First-principles data

L10 MnPd (P4/mmm); AM05; computed energy gap: 0.00 eV